DFT results

TiIrZn2 in F-43m by GGA-PBEsol => lowest Γ-point phonon frequency excluding acoustic modes (imaginary reported as negative) 119.5 1/cm
NiSi2 (nickel disilicide) in Fm-3m, [110] axis strained by +3%, remaining dimensions unchanged by vdW-DF2 => lowest Γ-point phonon frequency excluding acoustic modes (imaginary reported as negative) 214.8 1/cm
SrZn2GaSi in I4mm, +1.6% strain applied along the [100] axis by HSE => lowest Γ-point phonon frequency excluding acoustic modes (imaginary reported as negative) 82.97 1/cm
Ge4Sn in R3m by r²SCAN => lowest Γ-point phonon frequency excluding acoustic modes (imaginary reported as negative) 38.94 1/cm
stannite copper cadmium tin sulfide, under 6 GPa pressure by PET-MAD-S 1.6 (machine-learned potential) => lowest Γ-point phonon frequency excluding acoustic modes (imaginary reported as negative) 47.19 1/cm
LaAgAs in P63/mmc by GGA-PBEsol => lowest Γ-point phonon frequency excluding acoustic modes (imaginary reported as negative) 54.60 1/cm
Y2ScGaN4 in Pmmm, lattice parameters set to Y2ScInN4 values by r²SCAN => lowest Γ-point phonon frequency excluding acoustic modes (imaginary reported as negative) -241.0 1/cm
Li2SnI4 in C2/m by GGA-PBEsol => lowest Γ-point phonon frequency excluding acoustic modes (imaginary reported as negative) 14.63 1/cm, average high-frequency dielectric constant 5.257, static refractive index n(0) averaged over directions 2.293